| Crystal | Case | Functional | Remark | Result |
|---|---|---|---|---|
| amorphous InGaZnO4 (cooled at 270 K/ps) | O atom (bonded to 1 In and 2 Ga; 2.65 Å from the defect) at an O vacancy holding two H (charge 0; as two H on metals; the missing O was bonded to 1 In, 1 Ga and 2 Zn; nearest metals Ga at 1.8 Å, Zn at 2.0 Å, In at 2.2 Å, Zn at 2.3 Å and In at 3.6 Å) | DFT (r2SCAN) | such values missed their lab check; a learned potential made the glass | C_Q (e²qQ/h) of ¹⁷O 6.35 MHz; quadrupolar asymmetry parameter ηQ 0.35 |
| a-In–Ga–Zn–O with cation ratio In:Ga:Zn = 5:1:3 | O atom (neighbours Zn at 2.08 Å (which has 4 O), In at 2.14 Å (5 O), In at 2.15 Å (5 O), In at 2.28 Å (6 O); 2.69 Å from the defect) at an O vacancy (charge 0; the missing O was bonded to 2 In and 2 Zn; nearest metals In at 1.4 Å, Zn at 1.8 Å, Zn at 2.6 Å, In at 2.6 Å and Zn at 3.1 Å) | HSE06 on r2SCAN geometries | such values missed their lab check; a learned potential made the glass | C_Q (e²qQ/h) of ¹⁷O -2.99 MHz; quadrupolar asymmetry parameter ηQ 0.82 |
| a-In–Ga–Zn–O with cation ratio In:Ga:Zn = 2:1:1 | O atom (bonded to 2 In and 1 Zn at 1.94 to 2.18 Å), non-defective cell, melt-quench realization 5 | LAK on r2SCAN geometries | such values missed their lab check; a learned potential made the glass; the sign means little, as η is near 1 | C_Q (e²qQ/h) of ¹⁷O 4.79 MHz |
| amorphous In-Ga-Zn oxide (In:Ga:Zn = 3:1:2) | O atom (bonded to 1 In and 2 Ga; 2.67 Å from the defect) at an O vacancy (charge +2; the missing O was bonded to 2 In and 1 Ga; nearest metals In at 2.3 Å, In at 2.4 Å, Ga at 2.6 Å, Zn at 3.4 Å and Ga at 3.5 Å) | HSE06 on r2SCAN geometries | such values missed their lab check; a learned potential made the glass | C_Q (e²qQ/h) of ¹⁷O 3.37 MHz |